Simulation summary

Q: What does r2SCAN give for an O atom (bonded to 2 In and 1 Ga; 3.04 Å from the defect) at an O vacancy (charge 0; the missing O was bonded to 1 In, 1 Ga and 1 Zn; nearest metals Ga at 1.5 Å, In at 1.9 Å, Zn at 2.2 Å, Ga at 3.3 Å and Ga at 3.4 Å) in underdense amorphous InGaZnO₄ of density 4.75 g/cm³ (remark: such values missed their lab check; a learned potential made the glass)?
A: The nuclear quadrupole coupling constant C_Q of ¹⁷O is 5.75 MHz and the quadrupolar asymmetry is 0.30.